- reaction Ru(dmpd)* + H* → Ru* + Hdmpd* on Ru(10-15), Hdmpd: 2,4-dimethyl-1,3-pentadiene, dmpd: 2,4-dimethylpentadienyl: harmonic transition-state theory on optB88-vdW//rev-vdW-DF2 (remark: the same calculation in rev-vdW-DF2 missed its lab check on barriers; the saddle is only one stage's, and another may be higher; DFT didn't follow the whole path) log10 of the forward rate coefficient in s⁻¹ per surface site at 200 °C, for unit coverages of the reactants -2.5, log10 of the forward rate coefficient in s⁻¹ per surface site at 300 °C, for unit coverages of the reactants 0.2, log10 of the forward rate coefficient in s⁻¹ per surface site at 400 °C, for unit coverages of the reactants 2.0, log10 of the reverse rate constant in s⁻¹ at 300 °C, per site at unit coverages 3.7
- dissociation of adsorbed Ir(CH2CHCH2) into adsorbed Ir(CH2CCH2) and H on Ir(211): harmonic transition-state theory on optB88-vdW//rev-vdW-DF2 (remark: the same calculation in rev-vdW-DF2 missed its lab check on barriers) log₁₀ of the forward rate constant k_f (s⁻¹) at 200 °C 5.9, log₁₀ of the forward rate constant k_f (s⁻¹) at 300 °C 7.1, log₁₀ of the forward rate constant k_f (s⁻¹) at 400 °C 8.0, log10 of the reverse rate constant in s⁻¹ at 300 °C, per site at unit coverages 5.2